Computed values

TiNb2Mn3 (P4/mmm, no. 123) by GGA-PBEsol -> E_form -0.22 eV atom⁻¹
(110)-oriented Ag2CdGeSe2Te2 surface (Fmm2, no. 42), 9.2 Å film by DFT-LDA -> ionization potential (IP) 5.33 eV